Compound  Symmetry  System  Method  Remark  Result
4H-SiC  -  Cu dopant on a Si site (Cu$_\text{Si}$), 4H phase, Si h-site, charge q = 0, 3 unpaired spins, isotropic average  PBEsol (partly with r2SCAN force constants) + T-matrix and Boltzmann transport  the same calculation in r2SCAN missed its lab check; leaves out scattering by the defect's spin or reorientation; from a small supercell, whose images affect the defect strongly  threshold defect concentration (lowering the lattice thermal conductivity at 300 K by 10%) 2.4e+18 cm⁻³; threshold defect concentration (lowering the lattice thermal conductivity at 300 K by 50%) 6.5e+19 cm⁻³
zinc indium gallium oxide ZnInGaO$_4$  R3m  oxygen monovacancy (V_O), uncharged defect, oxygen position with 3 Ga and 1 Zn in the first shell, ordered lattice, mean over crystal directions  PBEsol (partly with r2SCAN force constants) + T-matrix and Boltzmann transport  the same calculation in r2SCAN missed its lab check; the real, disordered material conducts heat much less well; a lower structure may have been missed; this charge state may not be the stable one  threshold defect concentration (lowering the lattice thermal conductivity at 300 K by 10%) 5.7e+19 cm⁻³
α-Al$_2$O$_3$  R-3c  Ge dopant on an Al site (Ge$_\text{Al}$), orientational average, Ge in an off-center position, net defect charge -3, free-carrier scattering omitted  r2SCAN + T-matrix and Boltzmann transport  this method missed its lab check on dopants that give free carriers; the defect's scattering is probably a little low; may not be converged in the phonon mesh  threshold defect concentration (lowering the lattice thermal conductivity at 300 K by 10%) 9.5e+18 cm⁻³; threshold defect concentration (lowering the lattice thermal conductivity at 300 K by 50%) 1.5e+20 cm⁻³
bixbyite In$_2$O$_3$  -  Ti dopant on an In site (Ti$_\text{In}$), +1 charge state on the C2 indium site, excluding phonon scattering by free carriers  r2SCAN + T-matrix and Boltzmann transport  this method missed its lab check on dopants that give free carriers; the defect's scattering is probably a little low  threshold defect concentration (lowering the lattice thermal conductivity at 300 K by 10%) 1.9e+20 cm⁻³
C  Fd-3m  substitutional Cu atom (Cu$_\text{C}$), uncharged, 3 unpaired e⁻  PBEsol (partly with r2SCAN force constants) + T-matrix and Boltzmann transport  the same calculation in r2SCAN missed its lab check; leaves out scattering by the defect's spin or reorientation; from a small supercell, whose images affect the defect strongly  threshold defect concentration (lowering the lattice thermal conductivity at 300 K by 10%) 1.6e+18 cm⁻³; threshold defect concentration (lowering the lattice thermal conductivity at 300 K by 50%) 2.5e+19 cm⁻³
w-AlN  -  bismuth-on-aluminum substitution, q = +2, w/o free-carrier scattering, directional avg.  r2SCAN + T-matrix and Boltzmann transport  this method missed its lab check on dopants that give free carriers; the defect's scattering is probably a little low  threshold defect concentration (lowering the lattice thermal conductivity at 300 K by 10%) 1.2e+18 cm⁻³; threshold defect concentration (lowering the lattice thermal conductivity at 300 K by 50%) 3.3e+19 cm⁻³
zinc-blende Ge$_{0.5}$Si$_{0.5}$  -  Ca dopant on a Si site (Ca$_\text{Si}$), ordered approximant, charge state 0, Ca in its relaxed off-site position  HSE06 (partly with r2SCAN force constants) + T-matrix and Boltzmann transport  the same calculation in r2SCAN missed its lab check; rough, as its electronic state depends on the k-points; the real, disordered material conducts heat much less well; rough, as it relaxed to another structure than r2SCAN's; that move may be an artifact of one k-point; rough, as its distortion may be an artifact of one k-point  threshold defect concentration (lowering the lattice thermal conductivity at 300 K by 10%) 5.1e+17 cm⁻³; threshold defect concentration (lowering the lattice thermal conductivity at 300 K by 50%) 1.1e+19 cm⁻³